Simulation summary

yttrium-doped wurtzite Al$_{0.75}$Sc$_{0.25}$N (8.33% of cation sites), ε = -3% (biaxial), (0001) film, Al$_{32}$Sc$_{12}$Y$_{4}$N$_{48}$ SQS supercell, collective wurtzite-to-wurtzite inversion via the layered-hexagonal geometry / PBEsol / spontaneous polarization (half the charge switched along c) 126.0 μC/cm²
gas-phase dissociative electron attachment e⁻ + nBuNH2 → nPr⁻ + CH2NH2, parent molecule: butylamine / PBE0-D3(BJ)//ωB97X-D3(BJ) (remark: not checked against measurements) / thermochemical threshold energy at 0 K 3.47 eV
amorphous indium-gallium oxide (1:1 In:Ga), O atom (bonded to 3 In and 1 Ga; 3.51 Å from the defect) at an O vacancy holding one H (charge -1; as H on metal; the missing O was bonded to 3 In and 1 Ga; nearest metals Ga at 1.7 Å, In at 1.8 Å, In at 2.5 Å, Ga at 3.6 Å and Ga at 3.7 Å) / LAK on r²SCAN geometries (remark: such values missed their lab check; a learned potential made the glass; metals trap two of the electrons, and in HSE06 such forms are almost never as stable as charge +1; the sign means little, as η is near 1) / quadrupole coupling C_Q of ¹⁷O 1.53 MHz
interstitial oxygen in amorphous indium gallium zinc oxide (In:Ga:Zn = 1:3:6), charge -1, with O bonded to Ga at 1.85 Å, Ga at 1.93 Å / r2SCAN (remark: a learned potential made the glass; a lower form of another sort isn't counted) / Bader charge of that O -0.95 e